Computed values

harmonic transition-state theory on r2SCAN+rVV10//rev-vdW-DF2 gives the reaction [CH3][N]1[SiH]2[N]([CH3])[C]12[CH3]* → cyclo[C(CH3)(NCH3)N(CH3)SiH]* on Ni/Si-terminated NiSi(010) (axes b < a < c) (remark: the same calculation in rev-vdW-DF2 missed its lab check on barriers; it probably has a faster way to split; further bonds break past the saddle) a log₁₀ of the backward rate constant kb (s⁻¹) at 300 °C of 12.8 and a log10 of the reactive sticking coefficient at 300 °C of 0.0.
r2SCAN on HSE06 geometries gives a substitutional Mg impurity at the In site paired with a substitutional Sn impurity at the In site (MgIn–SnIn) in bixbyite In₂O₃ in Ia-3, No. 206 (charge +1, spin 1/2, on the In site with 6 O at a mean 2.18 Å and the In site with 6 O at a mean 2.19 Å, about C1 symmetry, nucleus: O with 1 Mg at 2.09 Å and 2 In at 2.29 Å, with the most spin) a ¹⁷O quadrupole coupling constant of -10.9 MHz and a net spin within the atom's Voronoi cell of 0.660 electrons.
HSE06 on r2SCAN geometries gives an O atom (bonded to 1 Ga and 2 Zn; 2.34 Å from the defect) at interstitial H (charge -1; as H on metal; nearest metals Zn at 1.6 Å, Ga at 1.9 Å, Ga at 2.7 Å, Zn at 2.7 Å and Zn at 3.6 Å) in amorphous multicomponent oxide with In, Ga and Zn cations in a mole ratio of 1:3:2 (remark: such values missed their lab check; a learned potential made the glass; usually not the lowest form at this charge) a ¹⁷O quadrupole coupling constant (C_Q) of 5.67 MHz.
HSE06 ΔSCF on r2SCAN+rVV10 geometries predicts that a C atom (in C2H6In; bonded to 3 H and In; one of 2 alike) of reacted InMe3 (split into C2H6In (on O) and C2H6 (with CH3 from the slab, with no bond to the surface)) on α-cristobalite SiO₂(101) surface with 4.9 OCH₃ groups per nm² (adsorbed at an areal density of 0.61/nm²) (remark: its lab check passed, but had no case like this; other products may be lower) has a BE(C 1s) relative to E_vac of the surface prior to adsorption (single-line experimental calibration) of 288.28 eV.